## Ce2Mo2C3 in C2/m
r²SCAN results
band center ε_2p − E$_{F}$ of occupied C states: -3.33 eV

## NaPaTiO5 in C2/c
r²SCAN results
effective mass of electrons along the crystallographic c axis: 9.1 m₀